First-principles data

Formula	Case	Theory	Remark	Result
charge-compensated La/Sc co-doped polar orthorhombic Hf₀.₅Zr₀.₅O₂ (Pca2_1) with La on 3.12% and Sc on 3.12% of cation sites and vacancies on 1.56% of O sites	0 GPa, Hf₁₅Zr₁₅LaScO₆₃ quasirandom supercell, single configuration, single domain, 1-axis on the long axis, 3-axis on the polarization vector as defined from cubic fluorite	LDA	not checked against measurements	stiffness matrix element C11 395 GPa; stiffness matrix element C22 379 GPa; stiffness matrix element C33 373 GPa; stiffness matrix element C23 127 GPa; stiffness matrix element C13 129 GPa; stiffness matrix element C12 160 GPa
Pca2₁ ZrO₂ with 6.25% Ga on cation sites, compensated by vacancies on 1.56% of O sites	film orientation (001), biaxial strain -1%, alloy model: one Zr₃₀Ga₂O₆₃ SQS, domain state: single, tensor axes: 1 = long axis, 3 = P direction from the fluorite reference	r2SCAN+rVV10	not checked against measurements	stiffness matrix element C11 360 GPa; stiffness matrix element C22 391 GPa; stiffness matrix element C33 404 GPa; stiffness matrix element C23 140 GPa; stiffness matrix element C13 112 GPa; stiffness matrix element C12 158 GPa
polar orthorhombic (Pca21) ZrO2 with Mg on 3.12% of the cation sites and compensating vacancies on 1.56% of the O sites	(001) film at -2% biaxial strain, one quasi-random Zr31MgO63 cell, single domain, axis 1 the long one and 3 along the polarization as counted from fluorite	r²SCAN	not checked against measurements	stiffness matrix element C11 412 GPa; stiffness matrix element C22 385 GPa; stiffness matrix element C33 406 GPa; stiffness matrix element C23 146 GPa; stiffness matrix element C13 128 GPa; stiffness matrix element C12 184 GPa
wurtzite-type GaN substituted with magnesium on 6.25% of the cation sites and compensating nitrogen vacancies on 2.08% of the nitrogen sites	zero stress, single Ga₄₅Mg₃N₄₇ SQS, monodomain state	PBEsol	not checked against measurements	stiffness matrix element C11 309 GPa; stiffness matrix element C12 119 GPa; stiffness matrix element C13 89 GPa; stiffness matrix element C33 345 GPa; stiffness matrix element C44 82 GPa
Pca2₁ ZrO₂ with 12.5% Lu on cation sites, compensated by vacancies on 3.12% of O sites	0 GPa, Zr₂₈Lu₄O₆₂ quasirandom supercell, single configuration, single domain, 1-axis on the long axis, 3-axis on the polarization vector as defined from cubic fluorite	r²SCAN	not checked against measurements	stiffness matrix element C11 330 GPa; stiffness matrix element C22 382 GPa; stiffness matrix element C33 374 GPa; stiffness matrix element C23 130 GPa; stiffness matrix element C13 101 GPa; stiffness matrix element C12 135 GPa
polar orthorhombic (Pca21) Hf0.5Zr0.5O2 with Nd on 12.5% of the cation sites and compensating vacancies on 3.12% of the O sites	stress-free, one quasi-random Hf14Zr14Nd4O62 cell, single domain, axis 1 the long one and 3 along the polarization as counted from fluorite	r2SCAN+rVV10	not checked against measurements	stiffness matrix element C11 317 GPa; stiffness matrix element C22 361 GPa; stiffness matrix element C33 363 GPa; stiffness matrix element C23 130 GPa; stiffness matrix element C13 114 GPa; stiffness matrix element C12 141 GPa
Pca2₁ HfO₂ with 9.38% Sr on cation sites, compensated by vacancies on 4.69% of O sites	0 GPa, Hf₂₉Sr₃O₆₁ quasirandom supercell, single configuration, single domain, 1-axis on the long axis, 3-axis on the polarization vector as defined from cubic fluorite	HSE06	not checked against measurements; the polar phase is strongly distorted	stiffness matrix element C11 279 GPa; stiffness matrix element C22 348 GPa; stiffness matrix element C33 318 GPa; stiffness matrix element C23 127 GPa; stiffness matrix element C13 76 GPa; stiffness matrix element C12 106 GPa
polar o-phase HfO₂ with Si replacing 12.5% of the cations plane by plane, in adjacent cation planes normal to its a axis	no applied stress, Hf₂₈Si₄O₆₄ model cell, single-domain crystal, axis convention: 1 the longest axis, 3 parallel to P on the fluorite-referenced branch	HSE06	not checked against measurements	stiffness matrix element C11 328 GPa; stiffness matrix element C22 393 GPa; stiffness matrix element C33 391 GPa; stiffness matrix element C23 142 GPa; stiffness matrix element C13 98 GPa; stiffness matrix element C12 137 GPa
Pca2₁ ZrO₂ with 3.12% Ba on cation sites, compensated by vacancies on 1.56% of O sites	film orientation (111), biaxial strain 0%, alloy model: one Zr₃₁BaO₆₃ SQS, domain state: single, tensor axes: 1 = long axis, 3 = P direction from the fluorite reference	r²SCAN	not checked against measurements	stiffness matrix element C11 335 GPa; stiffness matrix element C22 350 GPa; stiffness matrix element C33 356 GPa; stiffness matrix element C23 116 GPa; stiffness matrix element C13 98 GPa; stiffness matrix element C12 124 GPa
Zn-Sn co-doped wurtzite AlN with 8.33% Zn and 8.33% Sn on the cation sites	zero stress, single Al₄₀Zn₄Sn₄N₄₈ SQS, monodomain state	LDA	not checked against measurements	stiffness matrix element C11 364 GPa; stiffness matrix element C12 139 GPa; stiffness matrix element C13 112 GPa; stiffness matrix element C33 346 GPa; stiffness matrix element C44 101 GPa
charge-compensated Al/Y co-doped polar orthorhombic HfO₂ (Pca2_1) with Al on 6.25% and Y on 6.25% of cation sites and vacancies on 3.12% of O sites	0 GPa, Hf₂₈Al₂Y₂O₆₂ quasirandom supercell, single configuration, single domain, 1-axis on the long axis, 3-axis on the polarization vector as defined from cubic fluorite	r2SCAN+rVV10	not checked against measurements; the polar phase is strongly distorted	stiffness matrix element C11 298 GPa; stiffness matrix element C22 409 GPa; stiffness matrix element C33 401 GPa; stiffness matrix element C23 131 GPa; stiffness matrix element C13 89 GPa; stiffness matrix element C12 120 GPa
wurtzite AlN with Be on 16.7% of the cation sites and Si on 16.7% of the cation sites	stress-free, one quasi-random Al32Be8Si8N48 cell, single domain	LDA	not checked against measurements	stiffness matrix element C11 395 GPa; stiffness matrix element C12 132 GPa; stiffness matrix element C13 109 GPa; stiffness matrix element C33 380 GPa; stiffness matrix element C44 120 GPa
Mg-Si co-doped wurtzite AlN with 16.7% Mg and 16.7% Si on the cation sites	(0001) growth plane, 0% biaxial strain, one quasi-random Al₃₂Mg₈Si₈N₄₈ simulation cell, free of domain walls	r2SCAN+rVV10	not checked against measurements	stiffness matrix element C11 375 GPa; stiffness matrix element C12 133 GPa; stiffness matrix element C13 105 GPa; stiffness matrix element C33 348 GPa; stiffness matrix element C44 114 GPa
polar orthorhombic (Pca21) HfO2 with C on 3.12% of the cation sites	stress-free, one quasi-random Hf31CO64 cell, single domain, axis 1 the long one and 3 along the polarization as counted from fluorite	HSE06	not checked against measurements	stiffness matrix element C11 357 GPa; stiffness matrix element C22 396 GPa; stiffness matrix element C33 401 GPa; stiffness matrix element C23 128 GPa; stiffness matrix element C13 104 GPa; stiffness matrix element C12 132 GPa
wurtzite Al₀.₆₇Sc₀.₃₃N with 2.08% Hf on the cation sublattice and 2.08% C on the anion sublattice	zero stress, single Al₃₁Sc₁₆HfCN₄₇ SQS, monodomain state	r2SCAN+rVV10	not checked against measurements	stiffness matrix element C11 309 GPa; stiffness matrix element C12 155 GPa; stiffness matrix element C13 134 GPa; stiffness matrix element C33 197 GPa; stiffness matrix element C44 107 GPa
polar orthorhombic (Pca21) HfO2 with Ce on 6.25% of the cation sites	(001) film at 0% biaxial strain, one quasi-random Hf30Ce2O64 cell, single domain, axis 1 the long one and 3 along the polarization as counted from fluorite	r²SCAN	not checked against measurements	stiffness matrix element C11 370 GPa; stiffness matrix element C22 406 GPa; stiffness matrix element C33 399 GPa; stiffness matrix element C23 135 GPa; stiffness matrix element C13 111 GPa; stiffness matrix element C12 145 GPa